Calculated properties

crystal  space group  case  method  E_vac − E_VBM [eV]
Cr2GaRbO8  C2/m  (100) surface plane, terminated by O over O, from the bulk band edges  r2SCAN meta-GGA  8.6
Ag2MnGeS4  I-4  (110) surface, ending in half a plane of AgMn over S, from the bulk band edges  HSE06 hybrid DFT  6.9
chalcopyrite MgGeP2  -  (101) surface plane, terminated by half a plane of P over Mg, from the bulk band edges  r2SCAN meta-GGA  4.9
tetragonal WNiSr2O6  -  (101) surface plane, terminated by half a plane of Ni over O, from the bulk band edges  HSE06 hybrid DFT  5.6
CO2  P4_2/mnm  (001) surface plane, terminated by CO2 over CO2, from the bulk band edges  HSE06 hybrid DFT  9.4
In2Se2S  I4_1md  (101) surface plane, terminated by half a plane of In over 3 Se, from the bulk band edges  HSE06 hybrid DFT  5.7
wolframite-type NiMoO4  P2/c  (010) surface, ending in 2 O over Ni, from the bulk band edges  HSE06 hybrid DFT  7.4
cubic AgCs2SbCl6  -  (110) surface plane, terminated by half a plane of Cl over Cs2AgSbCl2, from the bulk band edges  r2SCAN+rVV10  5.3
MoVAlO7  Pnma  (010) surface plane, terminated by 2 O over AlVMoO3, from the bulk band edges  HSE06 hybrid DFT  9.6
ZnBaS2  Pnma  (101) surface plane, terminated by Ba over Zn, from the bulk band edges  r2SCAN+rVV10  4.9
CaZnO2  Pna21  (110) surface, ending in ZnO over ZnO, from the bulk band edges  HSE06 hybrid DFT  7.5
Mg(H2SO4)2(HSO4)2  P21/c  (001) surface, ending in O over HO (out of HO2), H (out of HO2), O, O, half a plane of S, HO, 2 O (out of HO2), O (out of HO2) and Mg, from the bulk band edges  HSE06 hybrid DFT  9.5